| compound | case | method | average distance between the defect S atom and 3 neighboring O atoms [Å] |
|---|---|---|---|
| m-hafnium oxide | nearest-neighbor S_{O}–Sr_{Hf} pair, q = +4, 3-coordinate O site, point group C1 | PBEsol at r²SCAN's lattice | 1.566 |